crystal	space group	system	theory	remark	result
hydroxyl-covered anatase TiO2(001) with a terminal OH density of 4.7 × 10¹⁴ cm⁻²	-	Si atom (bonded to C and 3 Cl, and to O of the surface) of intact adsorbed Si(nPr)Cl3, areal coverage of 0.78 per square nanometer	r2SCAN on r2SCAN+rVV10 geometries	the real surface's full reconstruction is left out	Bader charge of Si (ground state) 2.87 e; Bader charge of Si (with the core hole, counting its charge) 2.20 e; adsorbate's gain of Bader electrons with the core hole (which overstates the charge transfer) 0.31
interstitially incorporated Au in amorphous Ni55W45	-	geometry-optimized from the largest cavities, site average	r2SCAN	not checked against measurements; a learned potential made the glass	solution energy (against bulk Au) 0.88 eV
hafnium silicate (HfSiO4)	I41/amd, tetragonal	phosphorus-phosphorus pair (P_Si–P_Si), charge +1, spin 1/2, about C1 symmetry, nucleus: Hf with 8 O at 2.10 to 2.37 Å, 3.52 Å from the atom with the most spin	HSE06	this charge is never the stable one; the isotropic part lacks core polarization	principal ¹⁷⁷Hf hyperfine value (smallest in size) -5.87 MHz; principal ¹⁷⁷Hf hyperfine value (middle in size) -7.08 MHz; principal ¹⁷⁷Hf hyperfine value (largest in size) -7.15 MHz
MoO2Cl2 adsorbed on zinc-blende ZnS(110), with one H2S for each top Zn, a third of them split into SH and H	-	molecular adsorption, coverage 0.82 nm⁻²	rev-vdW-DF2//r2SCAN+rVV10	not checked against measurements	adsorption energy (negative if bound) -0.72 eV
addition channel of the gas-phase OsO4 + SiH2Cl2 reaction leading to OsO3(SiH2ClO)Cl	-	-	ωB97X-D3(BJ)	-	Hirshfeld charge on the Os in the first reactant 0.97 e; Si-Cl distance (reacting bond in the second reactant) 2.04 Å; Si-Cl Mayer bond order (reacting bond in the second reactant) 1.18; Hirshfeld charge on the Si in the second reactant 0.35 e
SiH4 on Rh(211) with 1.7 hfac nm⁻² preadsorbed	-	1.78 nm² cell, hfac: hexafluoroacetylacetonate	RPBE//rev-vdW-DF2	the same calculation in rev-vdW-DF2 missed its lab check on clean surfaces; an adsorbed state may be short-lived; only a state on top of the layer, and a chemisorbed one may have been missed; it may split as it lands; the layer has a lower arrangement that the search missed	adsorption energy (negative if bound) 0.12 eV
Si(100)-2×1 with each dimer capped by one NH2 and one H and all NH2 aligned along one side of the row	-	etch step (*Si)2(*SiH)Si(NH2) + HF(g) + HF(g) → (*Si)2(*SiH)SiF + HF(g) + NH3(g) (HF replacing NH2, with a second HF as the proton's relay), in-plane cell area of 1.18 nm²	HSE06-D3(BJ)//r2SCAN+rVV10 with a CCSD(T) cluster correction	not checked against measurements	co-adsorption energy of both molecules before reaction (negative if bound) -1.43 eV; reaction energy (from the separated reactants to the separated products) -0.79 eV; reaction energy (from the separated reactants to the adsorbed products, before desorption) -1.32 eV; desorption energy of both gaseous products 0.54 eV
4H-silicon carbide	P63mc, hexagonal	boron-beryllium pair (B_C–Be_Si), 4H polytype, charge -2, spin 1/2, on the hexagonal site of Si and the quasi-cubic site of C, about Cs symmetry, nucleus: B with 3 Si at 1.91 Å and 1 Be at 2.12 Å, part of the defect and with the most spin	HSE06	in a test radical the isotropic part was over 25% off the all-electron value	principal ¹¹B hyperfine value (smallest in size) 41.8 MHz; principal ¹¹B hyperfine value (middle in size) 41.9 MHz; principal ¹¹B hyperfine value (largest in size) 135 MHz; core-polarization part of the isotropic ¹¹B hyperfine coupling -39.3 MHz
zinc-blende GaAs	F-43m	W on Ga's site, net spin 2 μB at charge +1 and 1 μB at charge 0	r2SCAN	the spin is unsure; such energies were too low in their lab check	vertical emission energy if radiative (electron capture at charge +1) 0.13 eV; vertical photoionization energy (electron release from charge 0) 0.26 eV; vertical emission energy if radiative (hole capture at charge 0) 0.70 eV; vertical photoionization energy (hole release from charge +1) 0.83 eV
amorphous Ga-Zn oxide (Ga:Zn = 1:2)	-	Zn atom (bonded to 4 O at 1.93 to 1.99 Å) (the higher in coupling of 2 such), defect-free, quenched sample 6	LAK on r2SCAN geometries	such values missed their lab check; a learned potential made the glass	quadrupole coupling C_Q of ⁶⁷Zn 11.4 MHz
zinc blende indium phosphide	F-43m, cubic	sodium substituting for indium, spin state with total moment 0 μB for defect charge 0 and 1 μB for defect charge -1	r2SCAN	the spin is unsure; one charge would lose its carrier to a band; this method missed its lab check	transition level above valence band (0/-1) -0.10 eV; transition level below conduction band (0/-1) 1.13 eV
amorphous In-Zn-O with In:Zn = 5:1	-	O atom (neighbours In at 2.10 Å (which has 5 O), In at 2.17 Å (5 O), In at 2.27 Å (6 O), In at 2.34 Å (5 O); 2.79 Å from the defect) at an O vacancy with one H 3.6 Å away (charge 0; as H on metal; the missing O was bonded to 4 In; the metals nearest to the vacant site are In at 2.0 Å, In at 2.2 Å, In at 2.4 Å, In at 2.5 Å and In at 3.5 Å)	HSE06 on r2SCAN geometries	a learned potential made the glass; it may ionize in a larger cell; this form is never the stable one in HSE06	net s spin on the atom (in its PAW sphere) 0.005 electrons; net p spin on the atom (in its PAW sphere) 0.034 electrons